First-principles data

HSE12 predicts that W substituting for Mo in ZrMo2N3 [P63/mcm] (1 in 12) (remark: doubtful: the cell isn't fully relaxed) has an electronic density of states near the Fermi level (within about 0.4 eV) of 0.353 states/eV per atom. r²SCAN-L predicts that the (11-20) surface of ScPdSi [P-6m2] (10.6 Å film) (remark: doubtful: it includes the strain energy of another functional's geometry) has a surface energy per unit area of 1.54 J/m2. DFT (r2SCAN) predicts that MnNi5 [Cmmm] has an electronic density of states near the Fermi level (within about 0.2 eV) of 0.665 states/eV per atom, a degree of spin polarisation around E_F of -56.47 % and a maximum site-projected spin moment of 3.616 Bohr magnetons. rVV10 gives CoO8Cl2 [R-3] (remark: doubtful: differences from other cells or methods may come from unequal k-meshes, smearings or other settings) a harmonic average of the effective mass of holes over crystal directions of 7.658 m_e. DFT (r2SCAN) gives Zr3Ni4Ge2Si2 [C2/m] an electronic density of states near the Fermi level (within about 0.4 eV) of 0.377 states/eV per atom. hybrid DFT (HSE06) gives a (1 0 1) slab of Sc3Cu2Al [P4/mmm] (9.2 Å thick film) a work function φ of 3.58 eV. MS1 gives a (0001) film of Co (approx. thickness 10 Å, Ir instead of the outermost Co) a magnetic moment per atom of 1.14 μB per atom. hybrid DFT (HSE06) predicts that Cu2CdI4 [Fmm2] has a volumetric mass density of 5.145 g/cc, an average nearest-neighbour interatomic distance of 2.674 Å and a mean nearest-neighbour (NN) distance of copper for a coordination number of 4 of 2.650 Å.